Calculated properties

PtTe5 (P2_1/m, monoclinic) | r2SCAN | volume 30.5 Å³ per atom
CuGeAsTe (Pca21), temperature: 300 | Boltzmann equation in r2SCAN (remark: without scattering by electrons) | mean lattice thermal conductivity at 300 K by the Boltzmann equation in r2SCAN 7.08 W/(m K) | lattice thermal conductivity in its worst direction at 300 K by the Boltzmann equation in r2SCAN 6.69 W/(m K) | ratio of the best direction's lattice thermal conductivity to the worst's at 300 K by the Boltzmann equation in r2SCAN 1.11
tetrasulphur dinitride (P4_2nm, tetragonal), (101) slab | r2SCAN | surface energy 0.06 J/m²
Ca2CuO2Cl (R-3m) | BSE on r2SCAN | linear dichroism of the Cl K edge 0.20 Mb | depth of the Cl K edge's first peak under the conduction band by the Bethe-Salpeter equation -1.3 eV